compound & case & functional & remark & forward barrier height [eV] \\
\hline
Si dangling bond backed by two C and one N near the nitrided SiO$_2$/4H-SiC(11$\bar{2}$0) interface & 0.6 Å into the 4H-SiC from interface 1, total charge 0, reaction: Si• + HF → Si-F + H & r2SCAN+rVV10 & one path at one site in one model; not checked against measurements & 0.73 \\